Simulation summary

Within transition-state theory on HSE06-D3(BJ)//r2SCAN+rVV10 with a ωB97M-V cluster correction, the reaction AsH3(g) → AsH2* + H* (dissociative adsorption) at the two atoms of one dimer (bare Si and bare Si) on otherwise Cl-terminated Si(001)-(2×1) (2.36 nm² cell) (remark: r2SCAN+rVV10 missed its lab check on barriers) is found to have a lg(r/s⁻¹) per free surface site, gas → TS, 1 Torr, 600 °C of 4.5, a lg(r/s⁻¹) per free surface site, gas → TS, 1 Torr, 800 °C of 4.2, a lg(r/s⁻¹) per free surface site, gas → TS, 1 Torr, 1000 °C of 4.0, a lg(k/s⁻¹), adsorbed state → TS, at 400 °C of 7.0, a lg(k/s⁻¹), adsorbed state → TS, at 600 °C of 8.3 and a lg(k/s⁻¹), adsorbed state → TS, at 800 °C of 9.1.